DFT results

1. Au₂CdSe₂SnTe₂ (C2): r²SCAN+rVV10 density 7.40 g/cc, decomposition energy (negative if stable) 139 meV per atom, cohesive energy 3.03 eV atom⁻¹
2. tetragonal SiS2 (I-42d), N on Si's site: the study of a defect (r²SCAN, against HSE06's band edges) E_f(defect) at E_F = (E_V + E_C)/2 for the most favorable chemical potentials 5.04 eV
3. HfTcV (Imma): r2SCAN meta-GGA volume 16.4 Å³ per atom
4. WMn2B4 (Immm): r2SCAN meta-GGA bulk modulus B 274 GPa
5. Mo3S4 (R-3), (3-1-21) surface: r2SCAN meta-GGA work function φ 5.43 eV
6. HfPtZn (Cmcm): DFT (PBEsol) volume 16.8 Å³ per atom
7. CuO₄Ru (Cmmm): r2SCAN meta-GGA density 6.29 g/cc, decomposition energy (negative if stable) 24 meV per atom, cohesive energy 4.45 eV atom⁻¹, N(E_F) 0.12 per eV per atom
8. PdAl15W8O48 (C2): HSE06 hybrid DFT (remark: the magnetic order is undecided) magnetic moment 0.01 Bohr magnetons per atom